DFT results

- a-GaZnO (Ga:Zn = 5:1), O atom (neighbours Ga at 1.77 Å (which has 4 O), Ga at 1.79 Å (4 O)), defect-free, quenched sample 2, 1 eV broadening, energy scale calibrated to ZnO's measured peak: LAK with a full core hole on r2SCAN geometries (remark: not checked against measurements; a learned potential made the glass) peak cross-section of the O K-edge absorption (1st of 3 peaks) 0.93 Mb, peak cross-section of the O K-edge absorption (2nd of 3 peaks) 0.81 Mb, peak cross-section of the O K-edge absorption (3rd of 3 peaks) 0.42 Mb